Computed values

[ωB97M-V//ωB97X-D3(BJ)] the gas-phase ligand exchange SnHCl + AlH3 → SnH2 + AlH2Cl (remark: not checked against measurements): reaction enthalpy at 298 K = -29.6 kJ/mol, Gibbs energy of reaction at 100 °C and 1 bar = -30.3 kJ/mol, Gibbs energy of reaction at 200 °C and 1 bar = -30.4 kJ/mol, Gibbs energy of reaction at 300 °C and 1 bar = -30.6 kJ/mol, Gibbs energy of reaction at 400 °C and 1 bar = -30.8 kJ/mol
[PW6B95-D3(BJ)//ωB97X-D3(BJ)] the gas-phase protolysis SiH(N(CH3)2)3 + PH3 → CH3N(CH3)SiH(PH2)N(CH3)CH3 + HN(CH3)2: reaction enthalpy at 298 K = 48.4 kJ/mol